{"formula": "monoclinic K2CoI4", "sg": "P21/m", "case": "-0.8% biaxial strain in the (001) plane", "xc": "SevenNet-l3i5 (machine-learned potential)", "average volume per atom [A^3/atom]": 42.9}
{"formula": "ScFe4P2", "sg": "P42/mnm", "xc": "GGA-PBE", "average volume per atom [A^3/atom]": 12.1}
{"formula": "NaYC2O6", "sg": "C2", "case": "+0.8% uniaxial strain along [100]", "xc": "r²SCAN", "calculated E_gap [eV]": 5.29}
{"formula": "rhombohedral Al2CS", "sg": "R3m", "case": "+2% uniaxial strain along [11-20]", "xc": "optB86b-vdW", "average volume per atom [A^3/atom]": 15.7}
{"formula": "ZnCdGaAl3O8", "sg": "R3m", "case": "-1.5% biaxial strain in the (0001) plane", "xc": "GGA-PBEsol", "lowest zone-center optical phonon frequency (negative if imaginary) [1/cm]": 148.4}
{"formula": "In3GaSe3S", "sg": "P3m1", "case": "+0.8% biaxial strain in the (0001) plane", "xc": "r²SCAN+D3(BJ)", "calculated minimum direct energy gap [eV]": 0.646}
{"formula": "tetragonal Ba2SbVO6", "sg": "P4/mmm", "xc": "GGA-PBE", "average volume per atom [A^3/atom]": 13.8}
{"formula": "Ga2AlP2As", "sg": "P3m1", "case": "at 4 GPa", "xc": "AM05", "average volume per atom [A^3/atom]": 20.4}
{"formula": "trigonal Bi2TeSe", "sg": "P3m1", "case": "+2% biaxial strain in the (0001) plane", "xc": "PET-OMat-S+D3(BJ) (machine-learned potential)", "average volume per atom [A^3/atom]": 31.9}
{"formula": "LiF", "case": "+1.6% uniaxial strain along [001], other dimensions held", "xc": "GGA-PBEsol", "total energy per atom referenced to zero strain [meV per atom]": 0.646, "uniaxial stress σ (positive in tension) [GPa]": 1.850}
{"formula": "rhombohedral AlH3", "sg": "R-3c", "case": "-2% uniaxial strain along [0001]", "xc": "LDA", "lowest zone-center optical phonon frequency (negative if imaginary) [1/cm]": 275.8}
{"formula": "CdHgTe2", "sg": "P3m1", "case": "+0.5% biaxial strain in the (0001) plane", "xc": "LDA", "average volume per atom [A^3/atom]": 34.0}
{"formula": "orthorhombic AlB3N3P", "sg": "Imm2", "case": "at 6 GPa", "xc": "GFN1-xTB (tight binding)", "orientationally averaged effective hole mass (harmonic average) [m₀]": 1.013}
{"formula": "cubic WO3", "case": "+1.2% uniaxial strain along [111]", "xc": "GGA-PBE", "remark": "doubtful", "lowest zone-center optical phonon frequency (negative if imaginary) [1/cm]": -312.3}
{"formula": "cubic CsGeI3", "sg": "Pm-3m", "xc": "TPSS", "formation energy from the elements [eV/atom]": -0.93}
{"formula": "monoclinic SnSi11", "sg": "Cm", "xc": "GFN1-xTB (tight binding)", "remark": "doubtful: the gap is so narrow that the bands may be inverted", "orientationally averaged effective hole mass (harmonic average) [m₀]": 0.413}
{"formula": "orthorhombic PbSi2CGe2", "sg": "Imm2", "xc": "GGA-PBEsol", "formation energy from the elements [eV/atom]": 0.44}
{"formula": "orthorhombic Ti2N2O", "sg": "Cmc21", "case": "+2% uniaxial strain along [100]", "xc": "GLLB-SC", "remark": "doubtful", "orientationally averaged effective hole mass (harmonic average) [m₀]": 2.352}
{"formula": "W3MoS8", "sg": "P-6m2", "case": "+4.5% biaxial strain in the (0001) plane", "xc": "PET-OMAD-S+D3(BJ) (machine-learned potential)", "average volume per atom [A^3/atom]": 17.7}
{"formula": "tetragonal CrMoO6", "sg": "P4212", "xc": "GGA-PBEsol", "density of states N(E) averaged over approximately EF ± 0.4 eV [states/eV per atom]": 0.107}
{"formula": "AlBP2", "sg": "Pm", "case": "+1% uniaxial strain along [001]", "xc": "GGA-PBE", "effective mass of electrons [m₀]": 0.37}
{"formula": "Ti6InAlC2", "sg": "P4/mmm", "case": "+4.5% shear strain between [001] and [100]", "xc": "PET-OMAD-S (machine-learned potential)", "total energy per atom referenced to zero strain [meV per atom]": 6.570, "stress in shear [GPa]": 3.307}
{"formula": "CsCl-type LuAu", "case": "+3% biaxial strain in the (001) plane, other dimensions held", "xc": "LAK", "density of states N(E) averaged over approximately EF ± 0.2 eV [states/eV per atom]": 0.490, "mean Fermi velocity ⟨vF⟩ [10⁵ m/s]": 7.593, "average in-plane normal stress (+ tensile, − compressive) [GPa]": 4.271}
{"formula": "monoclinic SnSi7", "sg": "Pm", "case": "-1% biaxial strain in the (001) plane", "xc": "GFN1-xTB (tight binding)", "total energy per atom referenced to zero strain [meV per atom]": 1.764, "average in-plane normal stress (+ tensile, − compressive) [GPa]": -1.230}